At the r²SCAN+U level, LaNiO<sub>3</sub> (#167) shows a magnetic moment per atom of 0.20 μB per atom. At the r²SCAN+U+rVV10 level, K<sub>5</sub>V<sub>3</sub>Br<sub>12</sub> (#189) shows a magnetic moment per atom of 0.40 μB per atom. According to r2SCAN meta-GGA, Rh3Pd2Pt3 (C2/m) has a magnetic moment per atom of 0.50 μB per atom. According to r2SCAN meta-GGA, MnCuGa<sub>2</sub> (#123) has a magnetic moment per atom of 0.77 μB per atom. At the r2SCAN meta-GGA level, Zr2Ti3Co2 (C2/m) shows a magnetic moment per atom of 0.00 μB per atom. According to r2SCAN meta-GGA, VCo<sub>3</sub>In<sub>2</sub> (#123) has a magnetic moment per atom of 0.03 μB per atom. According to r2SCAN meta-GGA, Cu3TiS4 (P-43m) has a magnetic moment per atom of 0.10 μB per atom. According to r2SCAN meta-GGA, Sc<sub>13</sub>Hf<sub>3</sub> (#38) has a magnetic moment per atom of 0.41 μB per atom. At the r2SCAN meta-GGA level, Cs<sub>3</sub>Na<sub>2</sub>ZnF<sub>9</sub> (#164) shows a magnetic moment per atom of 0.13 μB per atom. According to r2SCAN meta-GGA, Y<sub>5</sub>Rh<sub>2</sub>In (#140) has a magnetic moment per atom of 0.08 μB per atom. According to r²SCAN+U, Sr<sub>12</sub>Zn<sub>2</sub>Co<sub>6</sub>O<sub>25</sub> (#12) has a magnetic moment per atom of 0.00 μB per atom. At the r2SCAN meta-GGA level, V2CrMn3 (P4/mmm) shows a magnetic moment per atom of 0.17 μB per atom. At the r²SCAN+U level, Co<sub>2</sub>Ti<sub>3</sub>P<sub>6</sub>TeO<sub>24</sub> (#146) shows a magnetic moment per atom of 0.11 μB per atom. At the r2SCAN meta-GGA level, Ca<sub>2</sub>V<sub>2</sub>O<sub>7</sub>(O<sub>2</sub>) (#15) shows a magnetic moment per atom of 0.00 μB per atom. At the r²SCAN+U+rVV10 level, SrPbMnCl<sub>6</sub> (#163) shows a magnetic moment per atom of 0.00 μB per atom. At the r2SCAN meta-GGA level, YCo<sub>4</sub>Sn<sub>4</sub>Ge<sub>2</sub> (#121) shows a magnetic moment per atom of 0.12 μB per atom. At the r2SCAN meta-GGA level, Zr2Co2Ni (Immm) shows a magnetic moment per atom of 0.00 μB per atom. According to r²SCAN+U, crednerite (CuMnO<sub>2</sub>) has a magnetic moment per atom of 0.00 μB per atom. At the r²SCAN+U level, Sr<sub>2</sub>PuHfO<sub>6</sub> (#12) shows a magnetic moment per atom of 0.40 μB per atom. According to r2SCAN meta-GGA, CrRhPt<sub>14</sub> (#123) has a magnetic moment per atom of 0.03 μB per atom. At the r²SCAN+U+rVV10 level, MnH₂I₅ (P1) shows a magnetic moment per atom of 0.00 μB per atom. At the r2SCAN meta-GGA level, AlPaVO<sub>6</sub> (#149) shows a magnetic moment per atom of 0.11 μB per atom. According to r2SCAN meta-GGA, Li<sub>4</sub>CrSbPo<sub>2</sub>O<sub>12</sub> (#1) has a magnetic moment per atom of 0.00 μB per atom. According to r²SCAN+rVV10, Fr<sub>4</sub>PuO<sub>5</sub> (#79) has a magnetic moment per atom of 0.00 μB per atom. According to r2SCAN meta-GGA, SrCu(TeO<sub>3</sub>)<sub>2</sub> (#15) has a magnetic moment per atom of 0.00 μB per atom. According to r²SCAN+rVV10, K2LiNpSe4 (P2/m) has a magnetic moment per atom of 0.00 μB per atom. At the r2SCAN meta-GGA level, CaFeNiP<sub>2</sub> (#119) shows a magnetic moment per atom of 0.00 μB per atom. According to r2SCAN meta-GGA, LaUPu<sub>2</sub>O<sub>8</sub> (#47) has a magnetic moment per atom of 0.75 μB per atom. At the r2SCAN meta-GGA level, Ni<sub>4</sub>PdCu<sub>7</sub> (#2) shows a magnetic moment per atom of 0.00 μB per atom. According to r2SCAN meta-GGA, YCoIn4 (Cmcm) has a magnetic moment per atom of 0.00 μB per atom. According to r2SCAN meta-GGA, VCrP (#189) has a magnetic moment per atom of 0.00 μB per atom. According to r2SCAN meta-GGA, BaAg(SO4)2 (C2/m) has a magnetic moment per atom of 0.00 μB per atom.